compound; space group; system; theory; bulk modulus [GPa]
orthorhombic TiWO4; Cmmm, no. 65; -; PET-MAD-S 1.6 (machine-learned potential); 241
hexagonal BaGaBO3F2; P-62c, no. 190; using the BaAlBO3F2 cell parameters; SevenNet-0 (machine-learned potential); 77